Zn6Cu5Pd in Cmmm, No. 65, neutral C at an interstitial site, 36 atoms per supercell, pure elements as reference by r2SCAN+D3(BJ) => defect formation energy 2.9 eV
Mo4S4Se3Te in P1, No. 1, S-site P (site 1 of 4), 1/8 substitution by LDA (remark: doubtful: it includes the strain energy of another functional's geometry) => substitution energy 1.4 eV